Computed values

[r2SCAN] CrMoY₂Si₂C(100) surface (space group Cm), Y-terminated, with C beneath: work function = 2.3 eV
[r2SCAN] CoFeB₂(100) surface (space group Amm2), CoB-terminated, with FeB beneath: work function = 5.0 eV
[r2SCAN] Al₂Ga₂Ca(112) surface (space group I4/mmm), Ga-terminated, with CaAl₂ beneath: work function = 4.0 eV
[r2SCAN] β1-Cu3Al (space group Fm-3m), (100) surface, ending in half a plane of Cu over CuAl: work function = 4.5 eV
[r2SCAN] Zr3AlC (space group Cmcm), (010) surface, ending in 2 Al over 2 Zr: work function = 4.2 eV
[r2SCAN] tetratin triphosphide(101̄1) surface (space group R3̄m), Sn-terminated, with P and Sn beneath: work function = 4.2 eV
[r2SCAN] Sn₂Pd(101) surface (space group I4₁/acd), Pd-terminated, with Pd beneath: work function = 4.4 eV
[r2SCAN] Ru2P (space group Pnma), (001) surface, ending in Ru over P: work function = 4.6 eV
[r2SCAN] Ga₂Au₂ZrSc(101̄1) surface (space group P6̄m2), Au-terminated, with Ga beneath: work function = 3.9 eV
[r2SCAN] L12 ZnPt₃(110) surface (space group Pm3̄m), terminated by half a plane of PtZn, with 2 Pt beneath: work function = 5.1 eV
[r2SCAN] CdCu₄Yb(110) surface (space group F4̄3m), YbCu₂Cd-terminated, with 2 Cu beneath: work function = 3.3 eV
[r2SCAN] Au₃AgSc(001) surface (space group Cm), Ag-terminated, with Au beneath: work function = 4.3 eV
[r2SCAN] DyZn12 (space group I4/mmm), (101) surface, ending in Zn over 4 Zn: work function = 4.4 eV
[r2SCAN] Pt₄BaGe₁₂(211) surface (space group Im3̄), Ge-terminated, with PtGe₂ (out of Pt₂Ge₂) and Ge beneath: work function = 4.5 eV
[r2SCAN] Au₅V(110) surface (space group Cmmm), terminated by half a plane of Au, with Au and V beneath: work function = 4.7 eV
[r2SCAN] Al₅Rh₂(0001) surface (space group P6₃/mmc), Al-terminated, with 3 Al beneath: work function = 4.1 eV
[r2SCAN] Pd13B2 (space group P-1), (-212) surface, ending in Pd13B2 over Pd13B2: work function = 5.0 eV
[r2SCAN] Y7Ru2Te2 (space group Imm2), (001) surface, ending in Te over 2 Y (out of Y2Te) and 2 Y: work function = 3.3 eV
[r2SCAN] tetragonal tin monophosphide(001) surface, Sn-terminated, with P beneath: work function = 4.0 eV
[r2SCAN] PtY₄S₂(001) surface (space group Cmcm), terminated by half a plane of YPt, with Y beneath: work function = 3.3 eV
[r2SCAN+rVV10] Bi₈Te₉(0001) surface (space group R3̄m), Te-terminated, with Bi, Te, Bi, Te, Te, Bi, Te, Bi, Te and Bi beneath: work function = 4.6 eV
[r2SCAN] GaPd₅As(100) surface (space group P4/mmm), Pd₃As-terminated, with Pd₂Ga beneath: work function = 4.9 eV
[r2SCAN] Cu₃Ba₂P₄(010) surface (space group Ibam), Cu-terminated, with Ba beneath: work function = 3.2 eV
[r2SCAN] Ti3TaAl2 (space group P-3m1), (11-20) surface, ending in Ti3TaAl2 over Ti3TaAl2: work function = 4.5 eV